First-principles data

crystal & symmetry & case & theory & remark & result \\
\hline
Cs$_{4}$Mg$_{2}$Pb$_{2}$AsP$_{3}$ & Fmm2 & - & r2SCAN meta-GGA & - & calculated energy band gap 0.00 eV \\
Nb2CN & Imm2 & - & GGA-PBEsol & - & density of states within about 0.4 eV of the Fermi energy 0.493 states/eV per atom \\
Sc6Si2Te3Se & P-1 & neutral Se-on-Te antisite (site 1 of 2), 36-atom cell, from the pure elements & GGA-PBEsol & - & formation energy -0.84 eV \\
Rb2PdPtO4 & Pm & neutral O vacancy (site 1 of 2), 32-atom cell & AM05 & doubtful: the average over energy may be far from the value at the Fermi level itself, and can even change the other way & density of states within about 0.4 eV of the Fermi energy 0.722 states/eV per atom \\
ordered BaSe$_{0.25}$Te$_{0.75}$ & Pmmm & As at the Te position (site 2 of 2), 1 of 12 replaced & GGA-PBEsol & - & energy of substitution 2.35 eV \\
Rh$_{4}$BiP$_{3}$S$_{4}$ & R3 & - & HSE06 hybrid DFT & - & ΔH$_{f}$ -0.77 eV per atom \\
Co$_{3}$Pd & P4/mmm & - & PBEsol+DMFT & - & maximum long-time d-shell magnetic moment in the paramagnetic phase 1.427 μ_B; maximum equal-time d-shell moment 1.819 μ_B \\
Sc$_{4}$Si$_{3}$ & I-43d & neutral B at an interstitial site, in the silicon-rich limit, using a cell of 28 atoms & PET-OMAD-S (machine-learned potential) & - & formation energy 0.66 eV \\